At the GIPAW in r²SCAN-L, on the structure from r²SCAN level, ZnAlON (Pmc21) (element: Al) shows an average δ(²⁷Al) of 100 ppm and a largest ²⁷Al shielding span of 73 ppm.